Computed values

monoclinic Mg<sub>2</sub>Ge<sub>4</sub>S<sub>3</sub>Se<sub>3</sub> (Cm) by r2SCAN => theoretical min. direct gap 0.959 eV